DFT results

* bare W(110) against amorphous Si₃N₄ having 4.3 NH₂ and 4.3 NH sites per nm², initial uptake of bis(tert-butylimido)bis(dimethylamido)molybdenum after the inhibitor bis(dimethylamino)dimethylsilane (100 Pa; a full layer wherever it stays), at 10 Pa precursor: transition-state theory on rev-vdW-DF2//r²SCAN+rVV10 (no better than guessing on published processes) (remark: this method missed its lab check on sticking probabilities; first steps on ideal surfaces, not a film's selectivity; one patch of a glass that a learned potential made; the slab has a lower form; this approach missed its lab check on selectivity; uptake on W(110) is rough) log10 of the W(110)/Si₃N₄ uptake rate ratio at 150 °C -36.6, log10 of the W(110)/Si₃N₄ uptake rate ratio at 250 °C -29.9, log10 of the W(110)/Si₃N₄ uptake rate ratio at 350 °C -25.3
* wurtzite ZnO with Mg on 50% of the cation sites, (0001) film at 0% biaxial strain, one quasi-random Zn24Mg24O48 cell: r2SCAN (remark: not checked against measurements) static k value perpendicular to the c-axis at fixed strain 6.75, ε33^S (static) 7.82
* quartz (SiO₂) (P3₂21), interstitial hydrogen (Hᵢ), spin magnetic moments of 1 and 0 μB in charge states 0 and -1, respectively: r2SCAN (remark: one charge is never the lowest (negative U); such barriers missed their lab check, and real ones can be far lower) classical e⁻ capture barrier (CCD curve crossing, q_initial = 0) 0.01 eV, Eb (Marcus), electron capture, q = 0 0.01 eV, Marcus barrier height for hole trapping at the defect with charge -1 0.18 eV
* clean Rh(111), C atom (bonded to 3 H and O) of intact adsorbed SiMe3(OMe), surface coverage 1.01 nm⁻²: r²SCAN ΔSCF on r²SCAN+rVV10 geometries (remark: its lab check passed, but had no case like this) C 1s BE (vs. EF, one-point calibration to experiment) 285.98 eV
* substitutional P at the Mo site 1.5 Å below the Si-terminated Mo₃Si(110) surface, P does not stay on-site when relaxed: rev-vdW-DF2 height of the phosphorus atom over the uppermost atoms of the pristine surface -0.55 angstrom, off-centre displacement of the phosphorus atom 0.98 angstrom, P–Si NN distance 2.37 angstrom, P–Mo NN distance 2.46 angstrom, Bader net atomic charge Q(P) -0.85 e, greatest distance moved by a host atom 0.20 angstrom
* wurtzite ZnO, pair made of oxygen-site nitrogen and the oxygen vacancy (NO–VO), charge-state-specific ground-state geometry: HSE06 (remark: not checked against measurements) charge-state +1 relaxation volume, Fermi level pinned to the valence band edge 12.6 Å³, defect relaxation volume in charge state +1 at EF = E_CBM 15.2 Å³, slope of defect formation energy vs. (001) biaxial tensile strain, charge state +1, Fermi level at VBM -156 meV/%, strain sensitivity of the defect formation energy under [100] uniaxial tensile stress, signed minimum over orientations (q = +1, Fermi level at VBM) -47 meV/%, maximum strain derivative of the defect formation energy over orientations, uniaxial tension along [100], charge state +1, Fermi level at the VBM -38 meV/%
* the gas-phase dissociation SbO(OH)2⁻ → SbO(OH)⁻ + OH: ωB97M-V//ωB97X-D3(BJ) (remark: not checked against measurements) ΔE_diss(0 K) 3.92 eV
* one Nb atom on free-standing monolayer 1H-MoS2 with two neighbouring empty S columns: HSE06+rVV10 on r²SCAN+rVV10 geometries (remark: not checked against measurements; a trap on the path costs more to leave; leaving the opening costs more) barrier to cross the sheet from its landing position 2.11 eV
* 4H-SiC, interstitial hydrogen (Hᵢ), polytype 4H, defect charge -1, defect conc. 1E20/cm3, excl. free-carrier scattering: PBEsol (partly with r²SCAN force constants) + T-matrix and Boltzmann transport (remark: the same calculation in r2SCAN missed its lab check on dopants that give free carriers; the defect's scattering is probably a little low) 300 K lattice thermal conductivity k⊥c 285 W/m-K, lattice thermal conductivity along the c axis at 300 K 251 W/m-K
* RuAl (Pm-3m), antiphase boundary on (112), with a shift of 1/2[11-1], after sliding sideways from the ideal structure: r2SCAN (remark: this method missed its lab check) fault energy per unit area 942 mJ/m²
* H-terminated GaN(0001) apart from the reaction site, reaction C2H5* → H* + C2H4(g) (β-hydride elimination; the group's β H atom goes to a surface Ga atom that is two bonds from its site) at two neighbouring top atoms (Ga-C2H5 and Ga-H), θ_H = 0.75 ML, cell area 1.05 nm²: ωB97M-V//r²SCAN+rVV10 (remark: not checked against measurements) reaction barrier 1.19 eV, reverse activation energy from the adsorbed products 0.32 eV, energetic span of the reaction path, desorption included (largest rise from any state to a later one) 1.73 eV
* the gas-phase reaction Mn(dmp)2 → Mn(dmp) + dmp, dmp: 3-dimethylaminopropyl: a collision-limit estimate on ωB97M-V//PBE0-D3(BJ) (remark: not checked against measurements) log10 of an upper bound on the high-pressure rate constant in s⁻¹ at 200 °C -14.1, log10 of an upper bound on the high-pressure rate constant in s⁻¹ at 300 °C -7.8, log10 of an upper bound on the high-pressure rate constant in s⁻¹ at 400 °C -3.5
* a-Al₂O₃ (7.2 OH/nm²), reaction Mo(C6H6)2 → Mo(C6H6)* + C6H6 at a full inhibitor layer of acetylacetone (enol) (bound by Hacac + OH* → C5H7O2* + H2O; 3.6 per nm²), less one molecule per cell,, 1.11 nm² supercell: optB88-vdW//r²SCAN+rVV10 (remark: not checked against measurements; a structure isn't fully relaxed; one patch of a glass that a learned potential made; the slab has a lower form) reaction energy including product desorption, relative to the separated reactants 1.69 eV
* gaseous RuCpH(CO)2⁺, doublet, cation of: dicarbonyl(cyclopentadienyl)hydridoruthenium: ωB97X-D3(BJ) Hirshfeld atomic spin population of the lone hydrogen atom on the central ruthenium 0.01, Hirshfeld spin density on each carbonyl ligand 0.08
* tetragonal (P42/nmc) Hf0.5Zr0.5O2 with Be on 3.12% of the cation sites and compensating vacancies on 1.56% of the O sites, stress-free, one quasi-random Zr16Hf15BeO63 cell: r2SCAN (remark: the same calculation in r2SCAN+rVV10 missed its lab check; the tetragonal cell is distorted, and is tetragonal only on average; the cell is held, and may deform if free) mean static dielectric constant at fixed strain 42.8, lowest principal clamped static permittivity ε^S 19.7, intermediate principal static dielectric constant at constant strain 45.9, largest principal static dielectric constant at fixed strain 62.7
* In- and Ta-codoped o-ZrO₂ (Pca2₁), In at 6.25% and Ta at 6.25% of the cation sublattice, zero pressure, single Zr₂₈In₂Ta₂O₆₄ SQS realization, uniform (no nucleation or domain walls) switching through the tetragonal phase: r²SCAN+rVV10 (remark: not checked against measurements) ΔEsw (switching barrier) 42.7 meV per formula unit, total energy change on polarization reversal with the dopant configuration frozen -1.4 meV per formula unit, Ps along c (ΔP/2) 53.4 μC/cm²